DFT results

Calculations on cleavage fracture on a (111) plane decorated with Pb_Rh substitutional defects in Rh (Fm-3m) (Pb areal density 4.0 nm⁻², i.e. 1 per 4 in-plane primitive cells, uncharged cell, interlayer spacing 2.19 Å at the cut) with r2SCAN (remark: r2SCAN probably overstates the clean faces' magnetism) yield a rigid decohesion energy at an opening of 0.25 Å of 0.356 J m-2, a rigid decohesion energy at an opening of 0.45 Å of 0.877 J m-2, a rigid decohesion energy at an opening of 0.65 Å of 1.408 J m-2, a rigid decohesion energy at an opening of 0.9 Å of 1.987 J m-2, a rigid decohesion energy at an opening of 1.4 Å of 2.787 J m-2 and a rigid decohesion energy at an opening of 2.2 Å of 3.359 J m-2.

With r2SCAN, we obtain for cleavage along the (111) plane of Nb (Im-3m) (cut across the 0.95 Å interlayer gap) (remark: r2SCAN probably overstates the clean faces' magnetism) a rigid decohesion energy at an opening of 1.05 Å of 2.310 J m-2, a rigid decohesion energy at an opening of 1.4 Å of 3.246 J m-2, a rigid decohesion energy at an opening of 1.9 Å of 4.178 J m-2, a rigid decohesion energy at an opening of 2.6 Å of 4.885 J m-2, a rigid decohesion energy at an opening of 3.6 Å of 5.336 J m-2 and an unrelaxed cleavage energy at full separation of 5.582 J m-2.

With r2SCAN, we obtain for cleavage along the (111) plane of TiSrO3 (Pm-3m) (cubic perovskite, one atomic plane's atoms partitioned between the two cleaved sides, outermost O on one side and Sr plus O on the other) (remark: in r2SCAN the structure is unstable, or nearly so, even before it's strained; this cut was chosen for its relaxed work, and a flat one may break fewer bonds) a rigid decohesion energy at an opening of 1.4 Å of 3.819 J m-2, a rigid decohesion energy at an opening of 1.9 Å of 4.578 J m-2, a rigid decohesion energy at an opening of 2.6 Å of 5.091 J m-2 and a rigid decohesion energy at an opening of 3.6 Å of 5.347 J m-2.

Calculations on cleavage fracture on a (001) plane decorated with O_Si substitutional defects in MoSi2 (I4/mmm) (C11b-type structure, O coverage 2.44 nm⁻² (1 per 4 in-plane primitive cells), neutral supercell, cut across a 1.33 Å interplanar gap, both faces Si-terminated) with r2SCAN yield a rigid decohesion energy at an opening of 0.25 Å of 0.340 J m-2, a rigid decohesion energy at an opening of 0.45 Å of 0.878 J m-2, a rigid decohesion energy at an opening of 0.56 Å of 1.205 J m-2, a rigid decohesion energy at an opening of 0.65 Å of 1.473 J m-2, a rigid decohesion energy at an opening of 0.9 Å of 2.178 J m-2 and a rigid decohesion energy at an opening of 1.4 Å of 3.218 J m-2.

Calculations on cleavage along the (111) plane of LiF (Fm-3m) (fracture surfaces ending in Li and F layers respectively, originally 1.15 Å apart) with r2SCAN yield a rigid decohesion energy at an opening of 1.1 Å of 3.719 J m-2, a rigid decohesion energy at an opening of 1.4 Å of 5.115 J m-2, a rigid decohesion energy at an opening of 1.9 Å of 7.152 J m-2, a rigid decohesion energy at an opening of 2.6 Å of 8.492 J m-2 and a rigid decohesion energy at an opening of 3.6 Å of 9.156 J m-2.

With r2SCAN, we obtain for cleavage along the (10-10) plane of Re (P6_3/mmc) (cut across the 1.59 Å interlayer gap) (remark: in r2SCAN the structure is unstable, or nearly so, even before it's strained) a rigid decohesion energy at an opening of 1.05 Å of 3.629 J m-2, a rigid decohesion energy at an opening of 1.4 Å of 4.581 J m-2, a rigid decohesion energy at an opening of 1.9 Å of 5.492 J m-2, a rigid decohesion energy at an opening of 2.6 Å of 6.122 J m-2, a rigid decohesion energy at an opening of 3.6 Å of 6.430 J m-2 and an unrelaxed cleavage energy at full separation of 6.525 J m-2.

Calculations on cleavage along the (101) plane of Al3V (I4/mmm) (D0₂₂, cleaved between planes 0.85 Å apart, Al-terminated on both sides) with r2SCAN (remark: r2SCAN probably overstates the clean faces' magnetism) yield a rigid decohesion energy at an opening of 0.15 Å of 0.103 J m-2, a rigid decohesion energy at an opening of 0.3 Å of 0.362 J m-2, a rigid decohesion energy at an opening of 0.45 Å of 0.717 J m-2, a rigid decohesion energy at an opening of 0.6 Å of 1.118 J m-2, a rigid decohesion energy at an opening of 0.8 Å of 1.660 J m-2 and a rigid decohesion energy at an opening of 1.05 Å of 2.272 J m-2.

Calculations on cleavage fracture on a (100) plane decorated with Pd_Mo substitutional defects in Mo (Im-3m) (Pd areal density 2.52 nm⁻², i.e. 1 per 4 in-plane primitive cells, uncharged cell, interlayer spacing 1.58 Å at the cut) with r2SCAN (remark: r2SCAN probably overstates the clean faces' magnetism) yield a rigid decohesion energy at an opening of 0.25 Å of 0.352 J m-2, a rigid decohesion energy at an opening of 0.45 Å of 0.969 J m-2, a rigid decohesion energy at an opening of 0.65 Å of 1.698 J m-2, a rigid decohesion energy at an opening of 0.9 Å of 2.612 J m-2, a rigid decohesion energy at an opening of 1.4 Å of 4.135 J m-2 and a rigid decohesion energy at an opening of 2.2 Å of 5.518 J m-2.